DFT results

compound & space group & system & method & result \\
\hline
Ti4N3 & I4/mmm & (100) surface, 8.4 Å film & HISS & electronic density of states near the Fermi level (within about 0.2 eV) 0.359 states/eV per atom \\
V4SbSe8 & F-43m & (001) surface, 5.1 Å film & hybrid DFT (HSE06) & electronic density of states near the Fermi level (within about 0.2 eV) 0.114 states/eV per atom; DOS spin polarization near E$_{F}$ 28.12 %; largest single-site spin moment (m$_{max}$) 2.008 Bohr magnetons \\
PtZr$_{2}$Ge$_{2}$ & #127 & - & DFT (r2SCAN) & electronic density of states near the Fermi level (within about 0.2 eV) 0.473 states/eV per atom \\
CoHfSi(100) slab & #139 & 5.5 Å thick film & mBEEF & electronic density of states near the Fermi level (within about 0.2 eV) 0.603 states/eV per atom \\
PtY$_{5}$S$_{4}$(100) slab & #139 & 3.9 Å thick film & DFT (r2SCAN) & electronic density of states near the Fermi level (within about 0.2 eV) 1.207 states/eV per atom \\
CoNi2Al4 & R-3m & (0001) surface, 6.5 Å film & HISS & electronic density of states near the Fermi level (within about 0.2 eV) 0.293 states/eV per atom \\
AlAg$_{2}$La$_{8}$(110) slab & #12 & 9.8 Å thick film & optB86b-vdW & electronic density of states near the Fermi level (within about 0.2 eV) 1.409 states/eV per atom \\
Pt$_{3}$Sc$_{2}$Mg$_{2}$ & #166 & - & HISS & electronic density of states near the Fermi level (within about 0.2 eV) 0.469 states/eV per atom \\